Simulation summary

| formula | symmetry | method | result |
|---|---|---|---|
| MgAgAu | Cmcm | DFT-r2SCAN | elastic constant (C44) 36.8 GPa; elastic constant (C55) 62.7 GPa; elastic constant (C66) 53.1 GPa |
| Mn3Al2B2 | Cmmm | DFT-r2SCAN | elastic constant (C11) 283 GPa; elastic constant (C12) 89.2 GPa; elastic constant (C13) 75.0 GPa; elastic constant (C22) 198 GPa; elastic constant (C23) 78.3 GPa; elastic constant (C33) 144 GPa |
| La6P2Te3Se | C2/m | r2SCAN+rVV10 | elastic constant (C44) 70.3 GPa; elastic constant (C55) 31.1 GPa; elastic constant (C66) 25.5 GPa; elastic constant (C15) 20.4 GPa; elastic constant (C25) -12.3 GPa; elastic constant (C35) -9.9 GPa |
| Ag3InAl2Se6 | I-4 | r2SCAN+rVV10 | elastic constant (C11) 74.9 GPa; elastic constant (C12) 52.8 GPa; elastic constant (C13) 51.4 GPa; elastic constant (C33) 64.8 GPa; elastic constant (C44) 16.1 GPa; elastic constant (C66) 23.2 GPa |